Simulation summary

crystal; method; energy of mixing from TiCo and AlCo in the Pm-3m structure [meV/atom]
Heusler TiAlCo2; EAM (force field); 24.06